Computed values

crystal; case; method; remark; adsorption energy before reaction (negative if bound) [eV]; reaction energy (from the separated reactants to the separated products) [eV]; reaction energy (from the separated reactants to the adsorbed products, before desorption) [eV]; desorption energy of the gaseous product [eV]
α-cristobalite SiO₂(101) surface with 4.9 single silanol groups/nm²; "reaction O-SiH2(OH)* + H2O → O-SiH(OH)2* + H2 (co-reactant's ligand exchange; following O-H* + SiH2(NEt2)2 → O-SiH2(NEt2)* + HNEt2 and then O-SiH2(NEt2)* + H2O → O-SiH2(OH)* + HNEt2; the grafted Si is bonded to one O of the surface), A_cell = 1.63 nm²"; HSE06-D3(BJ)//r²SCAN+rVV10 with a ωB97M-V cluster correction; not checked against measurements; -0.76; -1.22; -1.29; 0.07